DFT results

Crystal  Space group  Theory  Result
C₁₅H₁₂N₄  #2  r²SCAN+rVV10  effective mass of electrons 4.20 m_0
LuZnSn₂ intermetallic  #129  DFT-r2SCAN  real part of the dielectric function at 633 nm 4.7; optical dielectric constant (imaginary part, 633 nm) 26
Cu₃Ag intermetallic  #51  DFT-r2SCAN  unscreened intraband plasma energy 8.66 eV; minimum principal-axis bare plasma energy ħω_p,min 8.37 eV; plasmonic FOM (−Re ε/Im ε) at 633 nm 1.7; solar absorptance at zero transmittance 18 %; daylight transmittance of a 10 nm film 44 %; width of the hyperbolic region 0.00 eV
LaPd₂Au₃ intermetallic  #191  DFT-r2SCAN  elastic stiffness constant C11 195 GPa; elastic stiffness constant C12 109 GPa; elastic stiffness constant C13 89.5 GPa; elastic stiffness constant C33 223 GPa; elastic stiffness constant C44 39.5 GPa
C₁₂H₁₆Br₂N₂Na₂O₇S₂  #5  r²SCAN+rVV10  shortest O–H distance 0.97 angstrom; shortest C–H distance 1.08 angstrom; nearest-neighbour spacing d(C–C) 1.39 angstrom; shortest O–S distance 1.45 angstrom; shortest N–S distance 1.59 angstrom; shortest N–Br distance 1.90 angstrom
PuClF  #187  DFT-HSE06  calculated electronic band gap 1.05 eV
barium rhodium fluoride BaRhF₅  #15  DFT-r2SCAN  electron DOS mass m_de 7.0 m_0; effective density of states in the conduction band at 300 K 4.6e+20 per cm³; ΔE to next CB 1.50 eV; hole mass 11 m_0; effective hole mass for density of states calculations 15 m_0; effective density of states in the valence band at 300 K 1.5e+21 per cm³
VRh₃Ga₂ intermetallic  #123  DFT-r2SCAN  average V Bader charge 1.15 e; average Rh Bader charge -0.81 e; average Ga Bader charge 0.63 e